Calculations on 2H-tungsten(IV) selenide (P6_3/mmc) (+1.5% (0001) biaxial strain) with GFN1-xTB (tight binding) yield a strain energy of 5.231 meV/atom and a direction-averaged in-plane stress σip (positive for tension) of 2.894 GPa.

With BLYP, we obtain for AgIn3Sb2Te2 (P-4m2) (+2% biaxial strain in the (001) plane) a strain energy of 3.796 meV/atom and a direction-averaged in-plane stress σip (positive for tension) of 0.783 GPa.

With PBEsol+D3(BJ), we obtain for In2AlBN4 (I-4) (under uniaxial strain of -1% in the [110] direction) a strain energy of 1.031 meV/atom and a σ_uniaxial (tensile > 0) of -2.567 GPa.

Calculations on Sr2PbO4-type dicadmium stannate (-2.4% (100) biaxial strain) with MACE-MPA-0 (machine-learned potential) yield a strain energy of 10.82 meV/atom and a direction-averaged in-plane stress σip (positive for tension) of -5.643 GPa.

With vdW-DF-cx, we obtain for 3R-molybdenum(IV) selenide (-1.2% (0001) biaxial strain) a strain energy of 4.058 meV/atom and a direction-averaged in-plane stress σip (positive for tension) of -2.748 GPa.

Calculations on SrSnO3 (Cmcm) (+0.8% uniaxial strain along [100]) with PBEsol+D3 yield a strain energy of 0.748 meV/atom and a σ_uniaxial (tensile > 0) of 2.260 GPa.

Calculations on AISe (R-3m) (-0.75% (11-20) biaxial strain) with DFT-HSE06 yield a strain energy of 0.835 meV/atom and a direction-averaged in-plane stress σip (positive for tension) of -0.783 GPa.

Calculations on V2Cr3 (I4/mmm) (-1% (110) biaxial strain) with MACE-MPA-0 (machine-learned potential) yield a strain energy of 2.838 meV/atom and a direction-averaged in-plane stress σip (positive for tension) of -3.713 GPa.

Calculations on AgCNS (Pnnm) (+0.75% (001) biaxial strain) with r2SCAN+D3(BJ)+SOC yield a strain energy of 0.271 meV/atom and a direction-averaged in-plane stress σip (positive for tension) of 0.283 GPa.

Calculations on MgCu2GeTe4 (I-42m) (+4.5% biaxial strain in the (001) plane) with MACE-MPA-0 (machine-learned potential) yield a strain energy of 17.26 meV/atom and a direction-averaged in-plane stress σip (positive for tension) of 2.023 GPa.

With DFT-PBEsol, we obtain for In2GaAlAs3P (Cm) (biaxially strained by +2% in the (001) plane, cell otherwise fixed) a strain energy of 9.006 meV/atom and a direction-averaged in-plane stress σip (positive for tension) of 2.803 GPa.

With SevenNet-l3i5 (machine-learned potential), we obtain for B19 MoPt (-2.4% (010) biaxial strain) a strain energy of 23.58 meV/atom and a direction-averaged in-plane stress σip (positive for tension) of -9.888 GPa.

With SevenNet-0+D3(BJ) (machine-learned potential), we obtain for ordered Cd0.5Hg0.5S (I-42d) (biaxially strained by +1.5% in the (100) plane, cell otherwise fixed) a strain energy of 4.056 meV/atom and a direction-averaged in-plane stress σip (positive for tension) of 1.605 GPa.

Calculations on Ba2Sr2P2O (I4/mmm) (-1% (001) biaxial strain) with DFT-PBEsol yield a strain energy of 2.145 meV/atom and a direction-averaged in-plane stress σip (positive for tension) of -1.274 GPa.

With DFT-r2SCAN, we obtain for BaWF6 (Fm-3m) (-1% uniaxial strain along [001]) a strain energy of 0.794 meV/atom and a σ_uniaxial (tensile > 0) of -1.199 GPa.

Calculations on Al3P2Sb (P3m1) (under uniaxial strain of -0.8% in the [11-20] direction) with DFT-PBEsol yield a strain energy of 0.500 meV/atom and a σ_uniaxial (tensile > 0) of -0.839 GPa.

With GAM, we obtain for ordered Cs0.5Li0.5I (P4/nmm) (under uniaxial strain of +3% in the [001] direction) a strain energy of 1.917 meV/atom and a σ_uniaxial (tensile > 0) of 0.520 GPa.

Calculations on rutile GeO2 (P42/mnm) (+4.5% shear strain between [001] and [110]) with DFT-r2SCAN yield a strain energy of 9.326 meV/atom and a shear stress component of 7.137 GPa.

With vdW-DF3-opt1, we obtain for HfZrSnS6 (Cm) (+1% (001) biaxial strain) a strain energy of 2.011 meV/atom and a direction-averaged in-plane stress σip (positive for tension) of 1.446 GPa.

Calculations on K4H2ClBr (P2/m) (biaxially strained by +3% in the (001) plane, cell otherwise fixed) with PET-OMat-S (machine-learned potential) yield a strain energy of 4.730 meV/atom and a direction-averaged in-plane stress σip (positive for tension) of 0.831 GPa.

Calculations on carborundum (P4_2/mnm) (uniaxially strained by -3% along [100], zero transverse strain) with GFN1-xTB (tight binding) yield a strain energy of 11.72 meV/atom and a σ_uniaxial (tensile > 0) of -10.64 GPa.

Calculations on Rh4Sn3Pb5 (P-43m) (under uniaxial strain of +1.2% in the [110] direction) with DFT-r2SCAN yield a strain energy of 0.282 meV/atom and a σ_uniaxial (tensile > 0) of 0.408 GPa.

Calculations on delta′-niobium(III) nitride (under uniaxial strain of -1.5% in the [1-100] direction) with CHGNet 0.3.0 (machine-learned potential) yield a strain energy of 0.818 meV/atom and a σ_uniaxial (tensile > 0) of -1.326 GPa.

With PET-MAD-S 1.6 (machine-learned potential), we obtain for c-boron monophosphide (-3.6% (111) biaxial strain) a strain energy of 45.89 meV/atom and a direction-averaged in-plane stress σip (positive for tension) of -18.78 GPa.

Calculations on magnesium aluminium oxide spinel (uniaxially strained by +2.4% along [111], zero transverse strain) with DFT (LDA) yield a strain energy of 6.504 meV/atom and a σ_uniaxial (tensile > 0) of 9.193 GPa.

With rev-vdW-DF2, we obtain for gold monosulfide (C2/m) (biaxially strained by -2.25% in the (100) plane, cell otherwise fixed) a strain energy of 7.601 meV/atom and a direction-averaged in-plane stress σip (positive for tension) of -2.560 GPa.

Calculations on CsAlSe3 (Cc) (+0.8% (001) biaxial strain) with DFT-r2SCAN yield a strain energy of 0.224 meV/atom and a direction-averaged in-plane stress σip (positive for tension) of 0.159 GPa.

With SevenNet-l3i5 (machine-learned potential), we obtain for HgCd4SeTe4 (R3m) (+0.75% (0001) biaxial strain) a strain energy of 0.797 meV/atom and a direction-averaged in-plane stress σip (positive for tension) of 0.479 GPa.

With PET-OMat-S+D3(BJ) (machine-learned potential), we obtain for InCl2Br (C2/m) (shear strain of +1.5% between the [010] and [001] directions) a strain energy of 0.156 meV/atom and a shear stress component of 0.114 GPa.

With DFT-PBEsol, we obtain for PtPd3Mn4 (I4/mmm) (-3.6% uniaxial strain along [100]) (remark: doubtful) a strain energy of 8.654 meV/atom.

Calculations on plumbous chloride (P2_1/m) (+1.5% (100) biaxial strain) with LAK yield a strain energy of 1.270 meV/atom and a direction-averaged in-plane stress σip (positive for tension) of 0.468 GPa.

Calculations on spinel CdIn2O4 (Fd-3m) (+1% biaxial strain in the (110) plane) with DFT-PBEsol yield a strain energy of 1.830 meV/atom and a direction-averaged in-plane stress σip (positive for tension) of 2.116 GPa.